DFT results

Calculations on gaseous CHFClI (name: chlorofluoroiodomethane) with ωB97M-V//ωB97X-D3(BJ) yield a vertical ionization energy of 9.93 eV and an adiabatic ionization energy of 9.84 eV.
With DFT-r2SCAN, we obtain for an O atom (bonded to 2 Ga and 2 Zn; 3.08 Å from the defect) at an O vacancy holding one H (charge +1; as H on metal; the missing O was bonded to 1 Ga and 3 Zn; nearest metals Zn at 1.5 Å, Zn at 2.1 Å, Zn at 2.1 Å, Ga at 2.4 Å and Zn at 3.4 Å) in a-GaZnO (Ga:Zn = 1:5) (remark: such values missed their lab check; a learned potential made the glass; the sign means little, as η is near 1) a quadrupole coupling C_Q of ¹⁷O of -2.57 MHz and a field-gradient asymmetry η of 0.95.
Calculations on the gas-phase reaction Ni(Me-amd)2 → Ni(CH3NCNCH3)(Me-amd) + CH3 (Me-amd: N,N'-dimethylacetamidinate) with a collision-limit estimate on CCSD(T)//PBE0-D3(BJ) with Lindemann falloff (remark: not checked against measurements) yield a log10 of an upper bound on the rate constant in s⁻¹ (300 °C, in 100 Pa of N2) of -10.7.
Calculations on an extra Zn atom in amorphous Al2O3 (charge +2, mean over cells) with DFT-r2SCAN (remark: a learned potential made the glass) yield a Bader charge of Zn (at the transition state of migration) of 1.28 e, a net spin moment (at the transition state of migration) of 0 μB, a distance from Zn to its nearest atom (at the transition state of migration) of 1.87 Å and a strain energy of the glass (at the transition state of migration) of 4.05 eV.
Calculations on gaseous RhC22H38N4 in the saturated vapor over solid Rh2(C11H19N2)4 (C11H19N2 has SMILES CC(C)(C)c1cc(C(C)(C)C)[n-]n1) (molecular crystal, space group C2/c, 2 formula units per primitive cell) with r2SCAN+rVV10//rev-vdW-DF2 (remark: the same calculation in rev-vdW-DF2 missed its lab check on differences between like compounds; melting and decomposition are ignored) yield a mole fraction (at the temperature where the vapor pressure is 1 Torr) of 4.4e-10.
With rev-vdW-DF2, we obtain for the reaction MoO2(NH)* → MoO2* + NH* on Mo/N-terminated β-Mo2N(001) (remark: this method puts whole depositions too far uphill) a reaction energy (each species adsorbed separately) of -0.44 eV.
With DFT-r2SCAN, we obtain for B3-type Al₀.₆₇Sc₀.₃₃N:Ti with cation-site occupancies of 18.8% Ti and 6.25% compensating vacancies (no applied stress, one SQS realization with cell contents Al₂₀Sc₁₆Ti₉N₄₈) (remark: not checked against measurements) a lattice constant a of 4.578 Å.
With r2SCAN ΔSCF, we obtain for an In atom (neighbours O at 2.01, 2.01, 2.03, 2.23 and 2.27 Å; nearest metal In at 3.08 Å) in underdense amorphous InGaZnO₄ of density 5.53 g/cm³ (quenched structure 5, no defects) (remark: not checked against measurements; a learned potential made the glass) a core-level In 3d binding-energy shift (relative to its element's mean in the defect-free film) of -0.13 eV.
With harmonic transition-state theory on RPBE//rev-vdW-DF2, we obtain for the reaction CH3CC* → CH2CC* + H* on Ni(111) a log10 of the forward rate constant in s⁻¹ (200 °C) of 3.9, a log10 of the forward rate constant in s⁻¹ (300 °C) of 5.4, a log10 of the forward rate constant in s⁻¹ (400 °C) of 6.5 and a log10 of the backward rate constant in s⁻¹ (300 °C, per site at unit coverages) of 8.1.
Calculations on aniline adsorbed on clean Co(0001) (molecular adsorption, coverage 1.19 nm⁻²) with vdW-DF2 (remark: the same calculation in r2SCAN+rVV10 missed its lab check) yield an adsorption energy (negative if bound) of -0.78 eV.
Calculations on the vapor-phase conversion of TaCl₅ and Al(C₂H₅)₃ into Ta(C₂H₅)Cl₄ and Al(C₂H₅)₂Cl by exchange of ligands with transition-state theory with Eckart tunneling on ωB97M-V//ωB97X-D3(BJ) (remark: not checked against measurements; overstated, as the saddle lies below the reactants) yield a log10 of the reaction probability per collision (100 °C, high-pressure limit) of 0.0, a log10 of the reaction probability per collision (200 °C, high-pressure limit) of 0.0, a log10 of the reaction probability per collision (300 °C, high-pressure limit) of -0.5 and a log10 of the reaction probability per collision (400 °C, high-pressure limit) of -1.3.
With ωB97M-V/SMD//B3LYP-D4, we obtain for the Si(NH₂)₂F-NHSiH₃ + HCl reaction in water (Si–N bond breaking, silicon nitride cluster model) (3 additional explicit water molecules, 1 M preassociated etchant, associative pathway) (remark: this method missed its lab check; probably overstates the barrier, as another protonated group would leave first; ωB97M-V's Si-N barriers are far below those from measured etch rates) a gas-phase electronic part of the Gibbs energy barrier at 25 °C of 58.4 kJ/mol, a continuum solvation part of the Gibbs energy barrier at 25 °C of 77.0 kJ/mol, a zero-point part of the Gibbs energy barrier at 25 °C of -15.7 kJ/mol, a thermal enthalpy part of the Gibbs energy barrier at 25 °C of 3.1 kJ/mol and an entropic (-TΔS) part of the Gibbs energy barrier at 25 °C of -7.8 kJ/mol.
Calculations on cubic Ge (Fd3̄m) (under uniaxial compression along [110], all other stress components relaxed) with DFT-r2SCAN yield a true compressive stress (at 0.8% compressive strain) of 1.10 GPa, a true compressive stress (at 2% compressive strain) of 2.84 GPa, a true compressive stress (at 4% compressive strain) of 6.04 GPa, a true compressive stress (at 6% compressive strain) of 9.61 GPa, a true compressive stress (at 8% compressive strain) of 13.3 GPa and a true compressive stress (at 10% compressive strain) of 16.9 GPa.
Calculations on the fragmentation of an isolated SbH₂(SH) molecule into SbH₂⁻ and SH upon electron attachment with ωB97M-V//ωB97X-D3(BJ) (remark: not checked against measurements) yield a thermochemical threshold energy at 0 K of 1.17 eV.
Calculations on SiC (polytype 3C, space group F-43m, dopant Sb, C-site dopant occupancy 6.25%, concentration 3.0×10²¹ cm⁻³) (periodically doped with neutral impurities, r2SCAN cell parameters from before doping, excluding SOC) with LAK on r2SCAN geometries (remark: the same calculation in HSE06 missed its lab check) yield a theoretical change in the band gap (undoped host with as many electrons in jellium) of -0.103 eV, an optical effective mass (undoped host with as many electrons in jellium) of 0.414 m_e and a unscreened plasma energy (undoped host with as many electrons in jellium) of 3.17 eV.
Calculations on the reaction CH3OH* → CH2OH* + H* on Ru(0001) precovered with 1.3 PhEt per nm² (1.59 nm² cell, PhEt: ethylbenzene) with harmonic transition-state theory on optB88-vdW//rev-vdW-DF2 (remark: the same calculation in rev-vdW-DF2 missed its lab check on clean surfaces' barriers) yield a log10 of the forward rate constant in s⁻¹ (200 °C) of 4.6, a log10 of the forward rate constant in s⁻¹ (300 °C) of 5.9, a log10 of the forward rate constant in s⁻¹ (400 °C) of 6.8 and a log10 of the backward rate constant in s⁻¹ (300 °C, per site at unit coverages) of 4.6.
Calculations on one HCl molecule in organosilicate glass (SiCOH) with one methyl group to three Si (modelled as Si30C10O55H30) with PBE0-D3(BJ) on r2SCAN+rVV10 geometries (remark: not checked against measurements; the glass is a bond-switching model; in some cells one of the path's saddles is unconfirmed, so the barrier may be too low, or the top is approximate, as no saddle converged, or what the saddle joins is unconfirmed, or a lower path may be missing) yield a barrier to permeation (highest point of the easiest path through the glass, relative to the free gas, median over 5 cells) of 0.44 eV and a barrier to diffusion (highest point of the easiest path through the glass, relative to the lowest site, median over 5 cells) of 0.88 eV.
Calculations on an O atom (of a hydroxyl; neighbours In at 2.17 Å (which has 6 O), In at 2.21 Å (6 O), In at 2.34 Å (6 O); H at 1.007 Å; 1.01 Å from the defect) at interstitial H (charge -1; as a hydroxyl; nearest metals In at 2.4 Å, In at 2.6 Å, In at 2.7 Å, In at 2.8 Å and Ga at 3.1 Å) in a-InGaO (In:Ga = 2:1) with HSE06 on r2SCAN geometries (remark: such values missed their lab check; a learned potential made the glass; metals trap two of the electrons, and in HSE06 such forms are almost never as stable as charge +1) yield a quadrupole coupling C_Q of ¹⁷O of -3.59 MHz and a field-gradient asymmetry η of 0.78.
With optB88-vdW//rev-vdW-DF2, we obtain for Mo(N(CH3)2)4 adsorbed on Mo(110) precovered with 9.1 NH per nm² (in-plane cell area 1.75 nm²) (remark: the same calculation in rev-vdW-DF2 missed its lab check on clean surfaces; the layer rearranges into a higher form than its reference, and a lower one may exist) an adsorption energy (negative if bound) of -1.28 eV.
With PBEsol (partly with r2SCAN force constants) + T-matrix and Boltzmann transport, we obtain for gallium vacancies in GaAs (N_defect = 1e20 cm^-3, charge state -3, free-carrier scattering omitted) (remark: the same calculation in r2SCAN missed its lab check on dopants that give free carriers; the defect's scattering is probably a little low; the change in the bonds probably reaches beyond the atoms calculated; from a small supercell, whose images affect the defect strongly; a lower structure may have been missed; this charge state may not be the stable one) a reduction of the lattice thermal conductivity at 300 K of 57 % and an added thermal resistivity at 300 K of 36 m K/kW.
Calculations on an isolated pair of neutral Y and Mo atoms (lowest electronic state found, spin-unrestricted) with scalar-relativistic PBE0 (remark: unlike r2SCAN's) yield a net number of unpaired spins (0.35 Å apart) of 3.
With B2GP-PLYP-D3(BJ)//ωB97X-D3(BJ), we obtain for the electron-attachment-induced fragmentation of vapor-phase CrF₂ into CrF⁻ and neutral F (remark: not checked against measurements) a thermochemical threshold energy at 0 K of 4.32 eV.
With DFT-PBEsol, we obtain for h-BN-like bulk GaN (layers kept flat) with 8.33% cation-site Mg and 8.33% anion-site O substitution (no applied stress, one SQS realization with cell contents Ga₄₄Mg₄N₄₄O₄) (remark: not checked against measurements) an energy relative to the wurtzite phase of 394.2 meV per formula unit.
With scalar-relativistic r2SCAN, we obtain for the neon–rubidium neutral-atom pair in isolation (energetically lowest electronic state obtained) a highest occupied orbital energy (0.5 Å apart) of -3.44 eV, a highest occupied orbital energy (0.6 Å apart) of -2.38 eV, a highest occupied orbital energy (0.7 Å apart) of -1.39 eV, a highest occupied orbital energy (0.8 Å apart) of -2.41 eV, a highest occupied orbital energy (0.9 Å apart) of -2.45 eV and a highest occupied orbital energy (1 Å apart) of -2.47 eV.